{"formula": "monoclinic FeNiP", "sg": "Pm", "case": "+1% biaxial strain in the (010) plane", "xc": "PBE", "net magnetic moment [μB/atom]": 0.4}
{"formula": "Co3AgCuIn", "sg": "P3m1", "xc": "PBEsol", "formation energy [eV/atom]": 0.4}
{"formula": "tetragonal CsRe2P2", "sg": "I4/mmm", "case": "on the lattice of CsMn2P2", "xc": "r2SCAN", "density of states within about 0.2 eV of the Fermi level [states/eV per atom]": 0.645}
{"formula": "Ge2Ga2Te5", "sg": "P-3m1", "xc": "LDA", "volume [Å³/atom]": 26}
{"formula": "monoclinic W2NbCN2", "sg": "Pm", "xc": "PET-MAD-S 1.6 (machine-learned potential)", "bulk modulus [GPa]": 289}
{"formula": "cubic NaMoS3", "sg": "Pm-3m", "case": "at 3 GPa", "xc": "rSCAN", "density of states within about 0.2 eV of the Fermi level [states/eV per atom]": 0.494}
{"formula": "MnP-type chromium phosphide", "case": "+1.5% biaxial strain in the (001) plane", "xc": "PBEsol", "density of states within about 0.2 eV of the Fermi level [states/eV per atom]": 0.821, "energy relative to the unstrained cell [meV/atom]": 6.255, "mean in-plane stress, positive in tension [GPa]": 5.740}
{"formula": "orthorhombic SnGeSi2O8", "sg": "Pmmm", "xc": "r2SCAN", "volume [Å³/atom]": 9}
{"formula": "zinc blende gallium bismuthide", "xc": "PBE+D3(BJ)", "density of states within about 0.2 eV of the Fermi level [states/eV per atom]": 0.101}
{"formula": "orthorhombic ZrTi3O8", "sg": "C222", "case": "+1.6% biaxial strain in the (010) plane", "xc": "GFN1-xTB (tight binding)", "remark": "doubtful", "mean electron effective mass [m_e]": 1.31}
{"formula": "monoclinic IrPtNi2Si4", "sg": "Pm", "xc": "PBE", "shortest distance from Ir to its first shell of neighbours [Å]": 2.340, "longest distance from Ir to its first shell of neighbours [Å]": 2.855}
{"formula": "rutile (titanium dioxide)", "experimental value": "C33 484 GPa (rutile, single crystal, 298 K, adiabatic), C44 124.4 GPa (rutile, single crystal, 298 K, adiabatic), Poisson's ratio 0.27 (rutile, isotropic average), longitudinal speed of sound 9.26 km/s (rutile, polycrystal, Hill average from single-crystal data), transverse speed of sound 5.14 km/s (rutile, polycrystal, Hill average from single-crystal data), Debye temperature 780.1 K (rutile, 298 K, from elastic constants, Hill average of single-crystal elastic constants, ultrasonic pulse)", "xc": "PBE", "elastic constant C33 [GPa]": 473.8, "elastic constant C44 [GPa]": 115.3, "Poisson's ratio (Hill average)": 0.277, "longitudinal speed of sound in a polycrystal [km/s]": 9.243, "transverse speed of sound in a polycrystal [km/s]": 5.132, "elastic Debye temperature [K]": 773.2}
{"formula": "orthorhombic Sr2Ni3Al9", "sg": "Cmcm", "xc": "PBE", "net magnetic moment [μB/atom]": 0.0}
{"formula": "Co2Cu3Al3", "sg": "P-6m2", "xc": "PBE", "volume [Å³/atom]": 13}
{"formula": "orthorhombic CoNiGe2", "sg": "Pmc21", "case": "-0.75% biaxial strain in the (100) plane", "xc": "PBE", "longest distance from Co to its first shell of neighbours [Å]": 2.890, "strain normal to the (100) plane [%]": 1.144}
{"formula": "Si6GeC5", "sg": "P31m", "xc": "PBE", "lattice constant a [Å]": 5.597, "lattice constant c [Å]": 5.315, "density [g/cm³]": 3.469, "mean distance to the nearest neighbour [Å]": 1.951, "shortest distance from Ge to its first shell of neighbours [Å]": 2.275, "longest distance from Ge to its first shell of neighbours [Å]": 2.292}
{"formula": "WTa3O8", "sg": "Cm", "case": "at 6 GPa", "xc": "r2SCAN", "density of states within about 0.4 eV of the Fermi level [states/eV per atom]": 0.220}
{"formula": "wurtzite aluminum antimonide", "case": "+1.5% biaxial strain in the (0001) plane", "experimental value": "unstrained AlSb (F-43m): smallest direct gap 2.22 eV (300 K, optical)", "xc": "HSE06@PBE", "calculated smallest direct gap [eV]": 1.395}
{"formula": "trigonal Ga3As2Sb", "sg": "P3m1", "xc": "PET-OMat-S (machine-learned potential)", "volume [Å³/atom]": 26}
{"formula": "MoSeTe", "case": "sheet, +1% biaxial strain in its plane", "xc": "PBE", "remark": "without LO-TO splitting", "highest zone-center phonon frequency [cm-1]": 310}
{"formula": "orthorhombic NbAlB4", "sg": "Pmmm", "xc": "revPBE", "density of states within about 0.2 eV of the Fermi level [states/eV per atom]": 0.222}
{"formula": "orthorhombic VNbO4", "sg": "Cmmm", "case": "+1% biaxial strain in the (010) plane", "xc": "PBEsol", "calculated band gap [eV]": 0.0}
{"formula": "gamma-molybdenum monocarbide", "case": "-1% uniaxial strain along [0001]", "xc": "LDA", "density of states within about 0.2 eV of the Fermi level [states/eV per atom]": 0.209, "mean Fermi velocity [10⁵ m/s]": 5.887, "energy relative to the unstrained cell [meV/atom]": 2.913, "uniaxial stress, positive in tension [GPa]": -8.701}
{"formula": "TlPbBr3", "sg": "Pm-3m", "xc": "PBEsol", "lowest optical phonon at the zone centre (negative if imaginary) [cm⁻¹]": -49.63, "birefringence (extraordinary less ordinary index)": 0.000}